According to DFT-LDA, an atomically thin sheet of InS (#160) (1 layer) has an electron affinity (EA) of 4.8 eV.

According to HSE06@PBE, the (0001) surface of α-quartz BeF2 (P3121) (5.3 Å film) has an electron affinity (EA) of 1.9 eV.

At the PW91 level, beta-HgS (110) (#216) (10.4 Å film) shows an electron affinity (EA) of 5.0 eV.

At the rev-vdW-DF2 level, a sheet of 3R-WS2 (R3m) (3 layers) (remark: doubtful) shows an electron affinity (EA) of 4.2 eV.

At the GGA-PBE level, ZnCd₄Te₅ (100) (#44) (6.9 Å film) shows an electron affinity (EA) of 3.8 eV.

According to PBE+D3(BJ), an atomically thin sheet of SnGeS₂Se₂ (#6) (1 layer) (remark: doubtful) has an electron affinity (EA) of 5.4 eV.

At the HSE level, SnPbSTe (112̄0) (#160) (6.6 Å film) shows an electron affinity (EA) of 3.9 eV.

At the HSE06@PBE level, a sheet of Sn3MgO4 (remark: doubtful) shows an electron affinity (EA) of 1.9 eV.